Computed values

## SrMg2Te3 [P-3m1]
PET-OMat-S (machine-learned potential) results
ΔH_f: -1.09 eV/atom

## MnCdAl2 [I4/mmm]
SevenNet-0 (machine-learned potential) results
average volume per atom: 16.4 Å³ per atom

## NaLaIn2I6 [R3, No. 146]
PBEsol results
m_h* (harmonic average over directions): 1.097 m0

## ScPS4 [P-1, No. 2], ε_biax = -2.25% in the (001) plane
MN15 results
calculated electronic band gap: 4.51 eV

## Ta4W [I4/m, No. 87]
HSE06 results
N(E) within ~0.2 eV of E_F: 0.796 states/eV per atom

## Zn5Ir6Al [Immm, No. 71], uniaxial [100] strain of -1%
SevenNet-0 (machine-learned potential) results
average volume per atom: 13.9 Å³ per atom

## COTe [R3m, No. 160]
LC-ωPBE results
calculated E_g^dir: 9.090 eV

## Cd3LaZr2 [P4/mmm, No. 123]
BEEF-vdW results
remark: without LO-TO splitting
highest optical phonon frequency at Γ: 158 cm⁻¹

## ScTaO4 [Cmmm], +2% uniaxial strain along [010]
rSCAN results
average volume per atom: 12.1 Å³ per atom

## Fr2NaLiSe2 [P-4m2, No. 115], lattice parameters set to Fr2NaLiTe2 values
SOGGA11-X results
calculated electronic band gap: 3.64 eV

## Ba2ZrPbO6 [P4/mmm, No. 123]
SCAN results
conduction-band effective mass: 0.22 m0

## Y2As [P4/nmm, No. 129]
r2SCAN results
N(E) within ~0.2 eV of E_F: 0.669 states/eV per atom
isotropic shear modulus μ (Hill approximation): 49.77 GPa
Young's modulus (Voigt–Reuss–Hill average): 121.6 GPa
C11: 125.2 GPa
C12: 44.50 GPa
C13: 35.54 GPa

## SiC [P21/m, No. 11], at a pressure of 2.5 GPa
GFN1-xTB (tight binding) results
N(E) within ~0.2 eV of E_F: 0.185 states/eV per atom

## WC-type RuB, at a pressure of 4.5 GPa
PBEsol+DMFT results
calculated electronic band gap: 0.00 eV

## HgCr2O4 [I41/amd, No. 141]
r2SCAN+rVV10 results
calculated E_g^dir: 1.465 eV

## ZnS [P42/mnm, No. 136]
r2SCAN+D3(BJ) results
remark: doubtful: it includes the strain energy of another functional's geometry
ΔH_f: -0.98 eV/atom
experimental value: ZnS (sphalerite, F-43m): formation enthalpy = -202.9 kJ/mol (298 K)